orthorhombic LaMnInTe3 (space group No. 62); r2SCAN+rVV10; magnitude of m_s(Mn) with SOC: 4.23 μ_B
hexagonal LaCuP (space group No. 194); DFT (r2SCAN); stiffness coefficient c11: 206 GPa; stiffness coefficient c12: 62.8 GPa; stiffness coefficient c13: 56.1 GPa; stiffness coefficient c33: 165 GPa; stiffness coefficient c44: 66.6 GPa